At the RPBE level, Zr4N (010) (No. 64) shows an adsorption energy of H by RPBE of -0.911 eV.
According to RPBE, Chevrel-phase Mo6YSe8 (11-20) has an adsorption energy of H by RPBE of 0.41 eV, an adsorption energy of OH by RPBE of -0.69 eV and an adsorption energy of H less that of OH by RPBE of 1.10 eV.
According to RPBE, WBe12 (I4/mmm) (remark: −0.62 eV and −0.79 eV on other faces) has an adsorption energy of H by RPBE of -0.97 eV.
According to RPBE, the (0001) surface of hcp Sc (P63/mmc) (slab: large) has an adsorption energy of H by RPBE of -0.97 eV.
At the RPBE level, Al2ZnHf (111) (No. 123) shows an adsorption energy of H by RPBE of -0.401 eV.
According to RPBE, the (103) surface of ZrFe2Si2 (I4/mmm) (slab: large) (remark: relaxed again to a c axis 11% shorter than its try's) has an adsorption energy of H by RPBE of -0.15 eV, an adsorption energy of N by RPBE of -0.24 eV and an adsorption energy of H less that of N by RPBE of 0.09 eV.
According to RPBE, L10 NiFe (101) has an adsorption energy of H by RPBE of -0.481 eV.
At the RPBE level, Dy5S4 (10-110) (No. 166) shows an adsorption energy of H by RPBE of -0.60 eV.
At the RPBE level, MnNbSi (11-21) (No. 189) shows an adsorption energy of H by RPBE of -0.78 eV.
At the RPBE level, GaNi2O4 (100) (No. 227) (slab: large) shows an adsorption energy of H by RPBE of -1.08 eV.
According to RPBE, Ni6LiSi4 (20-21) (No. 187) has an adsorption energy of H by RPBE of -0.57 eV, an adsorption energy of OH by RPBE of -0.69 eV and an adsorption energy of H less that of OH by RPBE of 0.12 eV.
According to RPBE, Al3Cu2Pr3 (010) (No. 63) has an adsorption energy of H by RPBE of -0.36 eV.
According to RPBE, the (001) surface of CsPd5As3 (Cmcm) has an adsorption energy of H by RPBE of -0.03 eV, an adsorption energy of O by RPBE of 0.58 eV and an adsorption energy of H less that of O by RPBE of -0.61 eV.
At the RPBE level, GaNb3C2 (10-10) (No. 194) shows an adsorption energy of H by RPBE of -0.26 eV, an adsorption energy of CO by RPBE of -1.16 eV and an adsorption energy of H less that of CO by RPBE of 0.90 eV.
According to RPBE, Ni9Mg2La (02-21) (No. 166) has an adsorption energy of H by RPBE of -0.64 eV, an adsorption energy of O by RPBE of -1.30 eV and an adsorption energy of H less that of O by RPBE of 0.66 eV.
At the RPBE level, the (010) surface of La5Cu6 (Cmmm) shows an adsorption energy of H by RPBE of -0.46 eV, an adsorption energy of S by RPBE of -2.87 eV and an adsorption energy of H less that of S by RPBE of 2.41 eV.
According to RPBE, Hg3Zr5 (001) (No. 123) has an adsorption energy of H by RPBE of -0.558 eV.
At the RPBE level, NiUGe (101) (No. 62) shows an adsorption energy of H by RPBE of -0.71 eV, an adsorption energy of OH by RPBE of -1.51 eV and an adsorption energy of H less that of OH by RPBE of 0.80 eV.
At the RPBE level, PbPdLa (11-21) (No. 189) shows an adsorption energy of H by RPBE of -0.40 eV, an adsorption energy of CO by RPBE of -0.79 eV and an adsorption energy of H less that of CO by RPBE of 0.39 eV.
At the RPBE level, FeB-type zirconium monosilicide (001) shows an adsorption energy of H by RPBE of -0.11 eV, an adsorption energy of N by RPBE of -0.98 eV and an adsorption energy of H less that of N by RPBE of 0.87 eV.
At the RPBE level, NiW2P3 (100) (No. 12) shows an adsorption energy of H by RPBE of -0.62 eV.
At the RPBE level, PdSrSi (No. 198) shows an adsorption energy of H by RPBE of -0.36 eV.
At the RPBE level, Li5GeP3 (100) (No. 15) shows an adsorption energy of H by RPBE of -0.06 eV, an adsorption energy of S by RPBE of -0.57 eV and an adsorption energy of H less that of S by RPBE of 0.51 eV.
At the RPBE level, monoclinic niobium ditelluride (20-1) (No. 12) shows an adsorption energy of H by RPBE of 0.40 eV.